Calculations on Pm3̄m RuAl(111)/I4/mcm Pt₃Ge(101) with r2SCAN+rVV10 yield a work of separation of 4.36 J m-2, a shortest nearest-neighbor distance across the interface of 2.47 Å and a contact potential difference Φ(RuAl) − Φ(Pt₃Ge) of -0.75 eV.

Calculations on a film of Mo(110) on HfO₂(111) (baddeleyite type) with r2SCAN+rVV10 (remark: this method failed a lab check: a work of adhesion's change between two substrates) yield a work of separation of 1.75 J m-2, a work of adhesion Wad (at most 2γ_metal) of 1.75 J m-2 and a Young–Dupré contact angle of 119 degrees.

With r2SCAN+rVV10, we obtain for I4/mmm Ba2ZnN2(110) on C2/c Nb2O5(100) a work of separation of 1.59 J m-2, a shortest nearest-neighbor distance across the interface of 1.89 Å and an interface dipole potential of -2.27 eV.

With r2SCAN+rVV10, we obtain for Ia3̄ Gd₂O₃(110)/Pbcn Rh₂O₃(010) a work of separation of 2.04 J m-2, a shortest nearest-neighbor distance across the interface of 2.06 Å and an interface dipole potential of -2.31 eV.

With r2SCAN+rVV10, we obtain for Pm3̄m TlCl(110)/P2₁/c La₂SiO₅(010) a work of separation of 0.79 J m-2, a shortest nearest-neighbor distance across the interface of 2.42 Å and an interface dipole potential of 0.30 eV.

With r2SCAN+rVV10, we obtain for Pm3̄m LuMg(111)/P3̄1m Ta₂N(0001) a work of separation of 3.56 J m-2, a shortest nearest-neighbor distance across the interface of 2.13 Å and a contact potential difference Φ(LuMg) − Φ(Ta₂N) of -1.15 eV.

Calculations on Fm-3m PrH2(111) on Pm-3m TmTl(111) with r2SCAN+rVV10 yield a work of separation of 1.37 J m-2, a shortest nearest-neighbor distance across the interface of 2.25 Å and a contact potential difference Φ(PrH₂) − Φ(TmTl) of -1.41 eV.

Calculations on P4/mmm CoPt(101)/Fm3̄m BaSe(100) with r2SCAN+rVV10 (remark: this method failed a lab check: work of separation) yield a work of separation of 1.12 J m-2.

Calculations on Cmcm Hf₃AlN(010)/P4₂/nmc ZrO₂(100) with r2SCAN+rVV10 (remark: this method failed a lab check: work of separation) yield a work of separation of 2.42 J m-2.

Calculations on CoAl(110) on ZrO2(210) (polar orthorhombic hafnia structure) with r2SCAN+rVV10 (remark: this method failed a lab check: a work of adhesion's change between two substrates) yield a work of separation of 1.35 J m-2, a work of adhesion Wad (at most 2γ_metal) of 1.35 J m-2 and a Young–Dupré contact angle of 120 degrees.

With r2SCAN+rVV10, we obtain for Pm3̄m LaPb₃(110)/P2₁/c La₂SiO₅(100) (remark: this method failed a lab check: work of separation) a work of separation of 0.89 J m-2.

With r2SCAN+rVV10, we obtain for I4̄2d CdSiAs₂(110)/F4̄3m ErAuSn(110) a work of separation of 1.54 J m-2, a shortest nearest-neighbor distance across the interface of 2.56 Å and an interface dipole potential of 0.55 eV.